Si2CGe [P3m1], (11-20) surface, 5.1 Å film
functional: DFT (PBEsol)
D(E) averaged from about 0.2 eV below to about 0.2 eV above E_F: 0.446 states/eV per atom